Simulation summary

Calculations on the Ir(111) surface carrying 15.7 adsorbed bromine atoms per nm², with no termination before adsorption (surface area of 0.76 nm² per cell) with r2SCAN+rVV10 (remark: a rebuilt layer, which a real surface needn't reach; from a provisional projection) yield a mean ICOHP per Br-Ir bond, added Br with 1 Ir neighbors of -3.12 eV and a mean ICOBI per Br–Ir bond, added Br with 1 Ir neighbors of 0.60.